Calculated properties

| Crystal | Symmetry | System | Theory | Remark | Result |
|---|---|---|---|---|---|
| Ga$_3$RhLa | No. 107 | neutral La-on-Ga antisite (La$_\text{Ga}$) (5-fold site), supercell size: 25 atoms | GGA-PBEsol | - | density of states within about 0.4 eV of the Fermi level 0.557 states/eV per atom |
| ZnCa$_3$N | No. 221 | substitutional O on the N site (O$_\text{N}$), 1 of 8 replaced | vdW-DF | doubtful | density of states within about 0.4 eV of the Fermi level 0.678 states/eV per atom |
| Ag$_3$Pt | No. 221 | substitutional Li on the Ag site (Li$_\text{Ag}$), 1 of 24 replaced | HISS | - | density of states within about 0.4 eV of the Fermi level 0.207 states/eV per atom |
| Cu$_3$Si$_2$ | No. 166 | neutral Cu vacancy (V$_\text{Cu}$) (next to 6 Cu and 6 Si), supercell size: 35 atoms | r2SCAN+D4 | - | density of states within about 0.4 eV of the Fermi level 0.286 states/eV per atom |
| Sn$_4$TaSe$_{10}$ | No. 164 | neutral Sn vacancy (V$_\text{Sn}$) (site 2 of 2), supercell size: 45 atoms | HSE06+D3(BJ) | doubtful: the cells may differ in a second way, such as a distortion that only some of them made, so their differences needn't come from the stated change | density of states within about 0.4 eV of the Fermi level 0.090 states/eV per atom |
| AlGa$_2$LaMg | No. 119 | neutral Al-on-Mg antisite (Al$_\text{Mg}$), supercell size: 25 atoms | BLYP | - | density of states within about 0.4 eV of the Fermi level 0.462 states/eV per atom |
| CuSr | No. 194 | substitutional Pt on the Cu site (Pt$_\text{Cu}$) (site 2 of 2), 1 of 16 replaced | AM05 | - | density of states within about 0.4 eV of the Fermi level 0.581 states/eV per atom |
| MoNbTa$_2$Se$_8$ | No. 187 | neutral Mo-on-Ta antisite (Mo$_\text{Ta}$), supercell size: 36 atoms | HSE | - | density of states within about 0.4 eV of the Fermi level 0.423 states/eV per atom |
| Nb$_3$Te | No. 223 | - | HISS | - | density of states within about 0.4 eV of the Fermi level 0.390 states/eV per atom |
| MoCr$_3$V$_{10}$Ti$_2$ | No. 47 | - | HSE | - | density of states within about 0.4 eV of the Fermi level 1.102 states/eV per atom; energy of mixing from TiV5Mo2 and TiV5Cr2 in the I4/mmm structure 2.620 meV/atom |
| In$_2$Pt$_9$Mo | No. 123 | neutral Pt vacancy (V$_\text{Pt}$) (site 3 of 4), supercell size: 24 atoms | optB88-vdW | - | density of states within about 0.4 eV of the Fermi level 0.655 states/eV per atom |
| BaCu2Si | R-3m | - | GGA-PBEsol | - | density of states within about 0.4 eV of the Fermi level 0.458 states/eV per atom |